DFT results

[r2SCAN] trigonal Hf5K4O12 (space group No. 164): mean net atomic charge of K from Bader analysis = 0.83 e, mean net atomic charge of Hf from Bader analysis = 2.65 e, mean net atomic charge of O from Bader analysis = -1.38 e
[r2SCAN] triclinic B9CsH14 (space group No. 2): mean net atomic charge of Cs from Bader analysis = 0.90 e, mean net atomic charge of B from Bader analysis = 0.87 e, mean net atomic charge of H from Bader analysis = -0.62 e
[r2SCAN] MnFe2Ir5 (space group Pbam): mean net atomic charge of Mn from Bader analysis = 0.89 e, mean net atomic charge of Fe from Bader analysis = 0.81 e, mean net atomic charge of Ir from Bader analysis = -0.50 e
[r2SCAN] Y6C3TeS2 (space group C2/m): mean net atomic charge of Y from Bader analysis = 1.86 e, mean net atomic charge of C from Bader analysis = -2.29 e, mean net atomic charge of Te from Bader analysis = -1.32 e, mean net atomic charge of S from Bader analysis = -1.48 e
[r2SCAN+rVV10] rhombohedral Na4Pa3ScTe8 (space group No. 166): mean net atomic charge of Na from Bader analysis = 0.85 e, mean net atomic charge of Sc from Bader analysis = 1.67 e, mean net atomic charge of Pa from Bader analysis = 1.71 e, mean net atomic charge of Te from Bader analysis = -1.28 e
[r2SCAN+rVV10] rhombohedral C12H24B2F8GdNa5O21 (space group No. 155): mean net atomic charge of Na from Bader analysis = 0.90 e, mean net atomic charge of Gd from Bader analysis = 2.29 e, mean net atomic charge of H from Bader analysis = 0.35 e, mean net atomic charge of B from Bader analysis = 2.52 e, mean net atomic charge of C from Bader analysis = 1.10 e, mean net atomic charge of O from Bader analysis = -1.26 e
[r2SCAN] hexagonal AgSnYb (space group No. 187): mean net atomic charge of Yb from Bader analysis = 1.38 e, mean net atomic charge of Ag from Bader analysis = -0.67 e, mean net atomic charge of Sn from Bader analysis = -0.71 e
[r2SCAN] orthorhombic Nb5Sb (space group No. 65): mean net atomic charge of Nb from Bader analysis = 0.21 e, mean net atomic charge of Sb from Bader analysis = -1.06 e
[r2SCAN] tetragonal CuLa2Rh4Sn3 (space group No. 115): mean net atomic charge of La from Bader analysis = 1.61 e, mean net atomic charge of Rh from Bader analysis = -0.94 e, mean net atomic charge of Cu from Bader analysis = -0.07 e, mean net atomic charge of Sn from Bader analysis = 0.20 e
[r2SCAN] Mg2Au2Ga3 (space group C2/m): mean net atomic charge of Mg from Bader analysis = 1.60 e, mean net atomic charge of Au from Bader analysis = -1.73 e, mean net atomic charge of Ga from Bader analysis = 0.09 e
[r2SCAN+rVV10] monoclinic Pu2Te6Tl3U (space group No. 12): mean net atomic charge of Tl from Bader analysis = 0.49 e, mean net atomic charge of U from Bader analysis = 1.71 e, mean net atomic charge of Pu from Bader analysis = 1.56 e, mean net atomic charge of Te from Bader analysis = -1.05 e
[r2SCAN] tetragonal Ag2InMg5 (space group No. 140): mean net atomic charge of Mg from Bader analysis = 1.40 e, mean net atomic charge of Ag from Bader analysis = -2.18 e, mean net atomic charge of In from Bader analysis = -2.66 e